We ran Stillinger-Weber (force field) on ZnCdSeS (space group I212121, No. 24) and found that its formation energy referenced to the P-4m2 phases of CdZnS2 and CdZnSe2 is 5.283 meV/atom.